Computed values

- tetragonal CsScBrCl2 (P4/mmm, #123): GGA-PBE (remark: doubtful: the cell and its end members may not have kept one structure) ΔH_mix relative to CsScBr3 (Pm-3m) and CsScCl3 (Pm-3m) 5.993 meV per atom
- tetragonal CsScBr2Cl (P4/mmm, #123): GGA-PBEsol (remark: doubtful: the cell and its end members may not have kept one structure) ΔH_mix relative to CsScBr3 (Pm-3m) and CsScCl3 (Pm-3m) 4.391 meV per atom